DFT results

With WC, we obtain for PtAg2In (space group I-4m2) a D(E) averaged from about 0.2 eV below to about 0.2 eV above EF of 0.342 states/eV per atom and a mean magnitude of the group velocity on the Fermi surface of 10.43 10⁵ m/s. Calculations on As5P3 (space group P3m1) (+1% uniaxial strain along [11-20]) with N12 yield a D(E) averaged from about 0.2 eV below to about 0.2 eV above EF of 0.129 states/eV per atom. Calculations on LaCd3Al2 (space group P6/mmm) with HSE yield a D(E) averaged from about 0.2 eV below to about 0.2 eV above EF of 0.506 states/eV per atom. Calculations on WC-type HfS ((112̄0) biaxial strain, ε = -1.2%) with mBEEF yield a D(E) averaged from about 0.2 eV below to about 0.2 eV above EF of 0.063 states/eV per atom, a strain energy of 4.486 meV atom⁻¹ and a ⟨σ∥⟩ (tension positive) of -3.608 GPa. Calculations on NbCoGa₂ (space group P4/mmm, #123) (-2% uniaxial strain parallel to [100]) with GGA-PBEsol yield a D(E) averaged from about 0.2 eV below to about 0.2 eV above EF of 0.527 states/eV per atom, a mean magnitude of the group velocity on the Fermi surface of 3.867 10⁵ m/s, a spin polarisation in the vicinity of the Fermi level of 17.38 %, a maximum spin magnetic moment on a single atom of 0.320 μ_B, a strain energy of 3.044 meV atom⁻¹ and a uniaxial stress (tension positive) of -3.534 GPa. With GGA-PBEsol, we obtain for Sr2NbO4 (space group I4/mmm) (on the lattice of Ba2NbO4) a D(E) averaged from about 0.2 eV below to about 0.2 eV above EF of 0.462 states/eV per atom. With GGA-PBEsol, we obtain for TiMo₃N₄ (space group P6̄m2, #187) a D(E) averaged from about 0.2 eV below to about 0.2 eV above EF of 0.446 states/eV per atom, a GH of 229.0 GPa, a Hill Young's modulus EH of 564.7 GPa, an elastic constant C11 of 611.8 GPa, an elastic constant C12 of 194.2 GPa and an elastic constant C13 of 206.7 GPa. Calculations on NbFeNiSi₂ (space group I4̄m2, #119) with r²SCAN yield a D(E) averaged from about 0.2 eV below to about 0.2 eV above EF of 0.522 states/eV per atom. Calculations on tetragonal MoGe₂ (sheared by +3% between the [001] and [100] axes) with rVV10 yield a D(E) averaged from about 0.2 eV below to about 0.2 eV above EF of 0.306 states/eV per atom, a mean magnitude of the group velocity on the Fermi surface of 3.758 10⁵ m/s, a strain energy of 5.545 meV atom⁻¹ and a tangential stress of 3.756 GPa. Calculations on CaCoMnGe2 (space group I-4m2) (+0.5% biaxial strain in the (001) plane) with r²SCAN yield a D(E) averaged from about 0.2 eV below to about 0.2 eV above EF of 0.686 states/eV per atom, a spin polarisation in the vicinity of the Fermi level of -26.05 %, a maximum spin magnetic moment on a single atom of 3.601 μ_B, a strain energy of 2.894 meV atom⁻¹ and a ⟨σ∥⟩ (tension positive) of 1.843 GPa. Calculations on MoPd₄ (space group R3̄m, #166) ((0001) biaxial strain, ε = -0.75%) with rSCAN yield a D(E) averaged from about 0.2 eV below to about 0.2 eV above EF of 1.254 states/eV per atom. Calculations on LaV2Si2C (space group P4/mmm) with DFT-LDA yield a D(E) averaged from about 0.2 eV below to about 0.2 eV above EF of 0.588 states/eV per atom. Calculations on MoTeS₄ (space group P2/m, #10) ((100) biaxial strain, ε = +1%) with rVV10 (remark: doubtful: it relaxed to a cell whose proportions differ from the given one's by over 8%) yield a D(E) averaged from about 0.2 eV below to about 0.2 eV above EF of 0.523 states/eV per atom, a spin polarisation in the vicinity of the Fermi level of -14.34 %, a maximum spin magnetic moment on a single atom of 0.507 μ_B, a strain energy of 1.913 meV atom⁻¹ and a ⟨σ∥⟩ (tension positive) of 1.329 GPa. With WC, we obtain for NiCuSb₂ (space group P3̄m1, #164) a D(E) averaged from about 0.2 eV below to about 0.2 eV above EF of 0.380 states/eV per atom and a mean magnitude of the group velocity on the Fermi surface of 7.226 10⁵ m/s. Calculations on AuCu₂SbS₄ (space group I4̄2m, #121) (uniaxial strain ∥ [001]: +2%, transverse dimensions constant) with MGGAC yield a D(E) averaged from about 0.2 eV below to about 0.2 eV above EF of 0.052 states/eV per atom. With r²SCAN, we obtain for Ag2Zn3 (space group R-3m) a D(E) averaged from about 0.2 eV below to about 0.2 eV above EF of 0.205 states/eV per atom.